Computed values

* Zr4Ru3Pd (Pmmm, no. 47): DFT (r2SCAN) wavelength (dip in reflectance) 440 nm, reflectance (dip in reflectance) 45 %
* Sr2LaTaO6 (C2/m, no. 12): DFT (r2SCAN) gap slope with pressure 10.0 meV/GPa, calculated gap slope with log volume -1.32 eV, hydrostatic bulk modulus 133 GPa
* CsIn2MoF8 (P-1, no. 2): r2SCAN+U net moment 0.0 μB per atom
* ScPd4Ag (C2/m, no. 12): DFT (r2SCAN) elastic constant (C44) 78.1 GPa, elastic constant (C55) 48.4 GPa, elastic constant (C66) 68.2 GPa, elastic constant (C15) 15.8 GPa, elastic constant (C25) 6.9 GPa, elastic constant (C35) -18.0 GPa
* Yb2Au (Pnma, no. 62): DFT (r2SCAN) resistivity times mean free path along worst axis 32.6 ×10⁻¹⁶ Ω m²
* CsMnCl3·2H2O (Pcca): r2SCAN+U shifted to the HSE06 gap refractive index at long wavelengths 1.64, electronic permittivity 2.70, refractive index at 589 nm 1.66, birefringence at long wavelengths 0.061, birefringence at 589 nm 0.064, Abbe number 48
* NaGeSe2 (P2/m, no. 10): r2SCAN+rVV10 shifted to the HSE06 gap refractive index at 589 nm (nearly perpendicular to the ab plane) 2.54, refractive index at 589 nm (along b) 2.63, refractive index at 589 nm (at 9° from a) 2.78
* Nb2RuPdSn2 (I-42d, no. 122): DFT (r2SCAN) electrons per atom (filled shells, Nb 4d) 4.1, band centre from the valence band top (filled shells, Nb 4d) -1.85 eV, electrons per atom (filled shells, Ru 4d) 7.4, band centre from the valence band top (filled shells, Ru 4d) -2.24 eV, electrons per atom (filled shells, Pd 4d) 9.1, band centre from the valence band top (filled shells, Pd 4d) -4.01 eV